{"compound": "AsHgSb", "space_group": "P3m1", "system": "-1% biaxial strain parallel to (0001)", "method": "mBEEF", "average in-plane normal stress (+ tensile, − compressive) [GPa]": -0.872}
{"compound": "PTa", "space_group": "I4_1md", "system": "uniaxial strain ∥ [110]: +0.8%", "method": "LAK", "total energy per atom referenced to zero strain [meV atom⁻¹]": 1.311, "uniaxial tensile stress (negative in compression) [GPa]": 3.240}
{"compound": "CSe2", "space_group": "Pbcn", "method": "r²SCAN+rVV10", "mean atomic volume [Å³/atom]": 29.0}
{"compound": "AlB2-type B2Cr", "space_group": "P6/mmm", "method": "LDA (VWN)", "magnetization M [Bohr magnetons per atom]": 0.12}
{"compound": "Ca2Sb2Sr2Te", "space_group": "I4/mmm", "method": "rSCAN", "mean atomic volume [Å³/atom]": 39.1}
{"compound": "TiAsO4F", "space_group": "C2/m", "system": "on the lattice of HfAsO4F", "method": "HSE06", "computed band gap E_g [eV]": 4.48}
{"compound": "MnFeNi4Ga2", "space_group": "P4/mmm", "method": "MGGAC", "computed band gap E_g [eV]": 0.00}
{"compound": "Fe3Ni2Pd3Pt2", "space_group": "Pm", "system": "shear strain of +3.6% between the [100] and [010] directions", "method": "SevenNet-l3i5 (machine-learned potential)", "total energy per atom referenced to zero strain [meV atom⁻¹]": 2.937, "shear stress σ_s [GPa]": 1.874}
{"compound": "Bi2LiNbO6", "space_group": "R3", "system": "50% unlike-species pairs, R3 ordering", "method": "PET-MAD-S 1.6 (machine-learned potential)", "mean atomic volume [Å³/atom]": 13.0}
{"compound": "Ga4In3P3Sb4", "space_group": "R3m", "system": "at 6 GPa", "method": "SevenNet-0+D3(BJ) (machine-learned potential)", "mean atomic volume [Å³/atom]": 24.6}
{"compound": "Ag2Co2Cu3", "space_group": "I4mm", "method": "EAM (force field)", "arithmetic mean of the Voigt and Reuss shear moduli [GPa]": 39.76, "Hill Young's modulus E_H [GPa]": 108.1, "single-crystal elastic constant C11 [GPa]": 184.7, "single-crystal elastic constant C12 [GPa]": 76.20, "single-crystal elastic constant C13 [GPa]": 118.8, "single-crystal elastic constant C33 [GPa]": 164.0}
{"compound": "Pt2Se3", "space_group": "R-3m", "system": "-3% biaxial strain parallel to (0001), zero out-of-plane strain", "method": "r²SCAN+D3(BJ)", "DOS within ~0.2 eV of E_F [states/eV per atom]": 0.249, "total energy per atom referenced to zero strain [meV atom⁻¹]": 29.25, "average in-plane normal stress (+ tensile, − compressive) [GPa]": -8.122}
{"compound": "In2LaPdPt", "space_group": "P4/nmm", "system": "shear strain of +1.5% between the [110] and [001] directions", "method": "OFR2", "remark": "doubtful", "DOS within ~0.2 eV of E_F [states/eV per atom]": 0.678}
{"compound": "ordered InAs0.875Sb0.125", "space_group": "P-4m2", "system": "+2.4% biaxial strain parallel to (001)", "method": "r²SCAN+D3(BJ)-ATM", "mean atomic volume [Å³/atom]": 29.5}
{"compound": "L12 Pt3Sn", "system": "[111] axis strained by +2%, remaining dimensions unchanged", "method": "HSE06", "DOS within ~0.2 eV of E_F [states/eV per atom]": 0.222, "mean Fermi velocity ⟨v_F⟩ [10⁵ m/s]": 3.784, "total energy per atom referenced to zero strain [meV atom⁻¹]": 6.606, "uniaxial tensile stress (negative in compression) [GPa]": 6.334}
{"compound": "Al3CoTa2", "space_group": "P6_3/mmc", "method": "HSE06", "DOS within ~0.4 eV of E_F [states/eV per atom]": 0.445}